Calculated properties

formula & space group & case & functional & remark & result \\
\hline
Sr$_2$Mg$_3$Al & P6$_3$/mmc, hexagonal & - & r²SCAN+rVV10 & - & E$_f$ -0.1 eV per atom \\
V$_5$Se$_2$ & I4/mmm, tetragonal & (001)-oriented surface & r²SCAN+rVV10 & - & surface energy γ 0.2 J/m2 \\
Sn3GeO8 & Immm & (001) surface & band alignment in G0W0 (on r²SCAN's bands) & about 0.3 eV more on a face of like energy & IP (G0W0, most stable surface) 9.19 eV; electron affinity from one-shot GW 6.21 eV \\
Gd$_8$Lu$_7$IrO$_{24}$ & P-1, triclinic & - & r2SCAN & the magnetic order is undecided & magnetization M 0.0 μB per atom \\